First-principles data

Cd5HgTe6 (cadmium mercury telluride) in P31m by r²SCAN -> hole effective mass (harmonic mean over directions) 0.203 m_e, highest Gamma-point phonon wavenumber of the calculated cell 149.7 cm⁻¹, E_mix (ref. CdTe and HgTe, both P63mc) 2.223 meV/atom